When the gas-phase dissociative electron attachment e⁻ + P(SiH3) → P + SiH3⁻ is calculated with r2SCAN-D4//ωB97X-D3(BJ) (remark: not checked against measurements), the thermochemical threshold energy at 0 K is 1.35 eV. We ran PBEsol (partly with r2SCAN force constants) + T-matrix and Boltzmann transport on a substitutional F dopant in cubic diamond (C) (+1 charge state, excluding phonon scattering by free carriers) (remark: the same calculation in r2SCAN missed its lab check on dopants that give free carriers; from a small supercell, whose images affect the defect strongly) and found that its lattice thermal conductivity at 300 K (1e17 defects/cm³) is 2300 W/(m K), its lattice thermal conductivity at 300 K (1e18 defects/cm³) is 2190 W/(m K), its lattice thermal conductivity at 300 K (1e19 defects/cm³) is 1640 W/(m K) and its lattice thermal conductivity at 300 K (1e20 defects/cm³) is 676 W/(m K). When dissociative electron capture by gaseous YH2(NH2) to give YH(NH2)⁻ and atomic hydrogen is calculated with PBE0-D3(BJ)//ωB97X-D3(BJ) (remark: not checked against measurements), the thermochemical threshold energy at 0 K is 2.21 eV. When a Ga atom (in C2H6Ga; bonded to 2 C, and to 2 Ni of the surface) of reacted GaMe3 (split into C2H6Ga (on Ni) and CH3 (on Al and Ni)) on bare NiAl(110) (coverage 1.08 per nm²) is calculated with r2SCAN on r2SCAN+rVV10 geometries (remark: other products may be lower), the Bader charge of Ga (ground state) is 0.78 e, the Bader charge of Ga (with the core hole, counting its charge) is 0.69 e and the adsorbate's gain of Bader electrons with the core hole (which overstates the charge transfer) is 1.00. We ran PBEsol ΔSCF on r2SCAN+rVV10 geometries on an O atom (bonded to H and C, and to Ir of the surface) of intact adsorbed CF3COOH on Ir(111)-(2×2) with 0.25 ML of O in fcc sites (adsorbate coverage of 0.98 per nm²) (remark: not checked against measurements; at best metastable, as a reacted form is lower; a bond of the surface opens) and found that its core-level O 1s binding-energy shift (relative to O bonded to H and C in gaseous CF3COOH, after adding the adsorbate-free surface's work function) is -4.03 eV. We ran optB88-vdW//rev-vdW-DF2 on the decomposition of adsorbed RuF to Ru and F adatoms on Ru(0001) precovered with 5.9 × 10¹⁴ N atoms/cm² (supercell area of 1.02 nm²) (remark: this method puts whole depositions too far uphill) and found that its reaction energy (each species adsorbed separately) is 0.70 eV. When the neutral complex [NbO(C2H3O2)(OH)2(H2O)] in water (distorted octahedral, singlet, ligand bound by 2 carboxyl O; ligand, in any protonation state: acetate) is calculated with ωB97M-V/SMD//B3LYP-D4 with no outer waters, the HOMO energy is -11.207 eV, the LUMO energy (may be a diffuse state) is 0.714 eV, the continuum solvation energy is -95.2 kJ/mol and the dipole moment is 5.18 D. When the MoO2Cl···CH3Cl product complex formed by gas-phase abstraction from MoO2Cl2 by CH3 (2S+1 = 2) is calculated with ωB97X-D3(BJ), the entropy at 298 K and 1 bar relative to the separated reactants is -121.4 J/(mol K), the total Hirshfeld charge on the first reactant's atoms is -0.21 e and the net spin population on the first reactant's atoms is 0.98.